When a Si dangling bond (backed by two O and one Si) near the interface of SiO2 on Si0.75Ge0.25(110) strained to Si (1.4 Å into the amorphous SiO2 from interface 1, total charge 0, reaction: Si-H + NH3 → Si-NH2 + H2) is calculated with HSE (remark: one path at one site in one model; an end point may not be fully relaxed; more than one step, with one saddle converged; not checked against measurements), the reverse activation energy is 0.79 eV.
We ran HSE on oxygen vacancy near the a-ZrO2/a-Al2O3 interface (0.9 Å into the amorphous Al2O3 from interface 1, total charge +2, reaction: H in the O vacancy + H on a nearby anion → the vacancy + H2) (remark: one path at one site in one model; an end point may not be fully relaxed; may include a change elsewhere in the stack; the products have a lower arrangement; not checked against measurements) and found that its reverse activation energy is 0.74 eV and its energy of the final state relative to the initial state is 0.07 eV.
We ran r²SCAN on oxygen vacancy near the interface of germanium (001) with GeO2 (5.1 Å into the amorphous GeO2 from interface 2, total charge 0, reaction: Ge-Ge + a free H atom → Ge• + H-Ge, or a bridge of H) (remark: one path at one site in one model; a doubtful saddle; may include a change elsewhere in the stack; no saddle lies above both ends; not checked against measurements) and found that its reverse activation energy is 2.20 eV.
When the etch step ClF(g) → Cl (on the site's own Si) + F (on a further Si and a further Si), with the surface's Si-Si parted (the first reaction of ClF near the Si-Si dimer bond of (*Si)2(*SiF)SiF) on dimerized Si(100)-(2×1) with one terminal Si-F bond per dimer atom (computational cell spanning 1.18 nm² in the surface plane) is calculated with r2SCAN+rVV10 (remark: this method missed its lab check on barriers; another bond may react more easily), the reverse activation energy is 3.98 eV.
We ran r2SCAN+rVV10 on the ligand transfer Cl* + Hhfac → hfac* + HCl, which hands hfac to a top Ga atom (originally bonded to 3 N and 2 Cl) on GaN(0001) with three Cl for every four top Ga atoms (simulation cell with a 1.05 nm² cross-section parallel to the surface) (remark: this method missed its lab check on barriers; a higher saddle may lie on the way; a lower path may exist; other bonds change too; the polar slab has an unscreened field) and found that its reverse barrier from the adsorbed products is 0.37 eV.
We ran RPBE on oxygen vacancy near the a-Al2O3/a-SiO2 interface (6.1 Å into the amorphous SiO2 from interface 1, total charge 0, reaction: among the atoms of Si-Si + a free H atom, a step that forms Si-H) (remark: one path at one site in one model; a more direct path may be much lower; may include a change elsewhere in the stack; not checked against measurements) and found that its reverse activation energy is 3.20 eV.
We ran ωB97M-V//r2SCAN+rVV10 on the reaction O-H* + MoF6 → O-MoF5* + HF (first ligand exchange) on hydroxylated α-Al2O3(0001), with 15.3 bridging OH per nm² (1.37 nm² cell) (remark: r2SCAN+rVV10 missed its lab check on barriers) and found that its reverse reaction barrier, largest minimum-to-saddle-point rise is 0.93 eV.
We ran RPBE//r2SCAN+rVV10 on the etch step *RuF3 + *F → RuF4(g) (the Ru is an adatom, and takes F from the terrace) on RuAl(110) with 9.0 F per nm² on its terrace (1.00 nm² cell) (remark: not checked against measurements; includes a rearrangement of the surface; its electronic state is in doubt; other bonds change too; r2SCAN+rVV10's magnetism here may be an artefact; the saddle may be that of another motion) and found that its reverse barrier from the adsorbed products is 0.17 eV.
When a dangling bond of Si3≡Si• type near the Si(001)/HfO2 interface (0.7 Å into the Si from interface 2, the lower (001) face of Si against HfO2, total charge 0, reaction: Si-H + NH3 → Si-NH2 + H2) is calculated with r²SCAN (remark: one path at one site in one model; an end point may not be fully relaxed; more than one step, with one saddle converged; the products have a lower arrangement; not checked against measurements), the reverse activation energy is 1.13 eV.
When the etch step (*N)2SiF2 + HF(g) + HF(g) → (*N)SiF3 + *NH + HF(g) (HF breaking the Si-N back bond, with a second HF as the proton's relay; once the site has reacted with 1 HF; the site also has a dative bond to *NH2) on β-phase Si3N4(0001) with mixed surface termination, 6.0 NH2 plus 6.0 NH per nm² (simulation cell with a 1.50 nm² cross-section parallel to the surface) is calculated with ωB97M-V//r2SCAN+rVV10 (remark: r2SCAN+rVV10 missed its lab check on barriers; a barrierless path may exist; a higher saddle may lie on the way; a lower path may exist; the saddle covers only a later part of the step; the saddle covers only part of the step), the reverse barrier from the adsorbed products is 0.86 eV.
We ran HSE06-D3(BJ)//r2SCAN+rVV10 on the ligand transfer Cl* + HBr → Br* + HCl, which hands Br to a top Hf atom (originally bonded to 4 O and 3 Cl) on HfO2(-111) (monoclinic, chlorinated surface, 9.2 Cl/nm²) (simulation cell with a 1.31 nm² cross-section parallel to the surface) (remark: r2SCAN+rVV10 missed its lab check on barriers; a far lower form of the product probably exists; a lower path may exist; includes the strain of a crowded layer) and found that its reverse barrier from the adsorbed products is 1.52 eV.
We ran HSE on threefold-coordinated Si atom bonded to two Si and one O, close to the SiO2/Si(001) interface (1.2 Å into the Si from interface 1, total charge +1, reaction: Si-H + H in a bond of the channel → bare Si + H2) (remark: one path at one site in one model; this method missed its lab check) and found that its reverse activation energy is 0.76 eV.